Simulation summary

With r²SCAN, we obtain for beryllium- and germanium-codoped wurtzite GaN, with 4.17% and 4.17% of cation sites occupied, respectively (fully relaxed, single Ga₄₄Be₂Ge₂N₄₈ SQS) (remark: not checked against measurements) a longitudinal sound velocity v_33^D of 8.19 km s⁻¹.